First-principles data

Compound & Symmetry & Method & Calculated smallest valence-to-conduction band gap at the same k-point [eV] \\
\hline
ordered AlP$_{0.5}$As$_{0.5}$ & P$\bar{4}$m2, tetragonal & PBE0-1/3 & 3.315 \\
BSe & R$\bar{3}$m, rhombohedral & rev-vdW-DF2 & 2.908 \\
MgY$_{2}$GeN$_{4}$ & I$\bar{4}$2m, tetragonal & LDA & 1.963 \\
ordered Hf$_{0.5}$Zr$_{0.5}$O$_{2}$ & P$\bar{4}$m2, tetragonal & SCAN+rVV10 & 4.945 \\